Compound & Space group & Theory & Static permittivity \\
\hline
orthorhombic Hf3 K2 O8 & Cmcm, #63 & HSE06 hybrid DFT & 10 \\
trigonal Ac1 Nb1 O6 Zr1 & P-31c, #163 & r2SCAN meta-GGA & 25 \\
rhombohedral S3 Se5 W4 & R3m, #160 & r²SCAN+rVV10 & 12 \\
monoclinic As1 Bi1 O3 & P2_1/c, #14 & r²SCAN+D4 & 18 \\
monoclinic Bi3 K3 O18 Ti4 V2 & P2, #3 & r²SCAN, with HSE06's ε∞ & 19 \\
orthorhombic Gd2 O5 Ti1 & Pnma, #62 & r²SCAN, with HSE06's ε∞ & 16 \\
trigonal Al2 La3 O9 Sc1 & P-3c1, #165 & r2SCAN meta-GGA & 30 \\
monoclinic Ga1 O4 V1 & C2/m, #12 & r²SCAN+U & 36 \\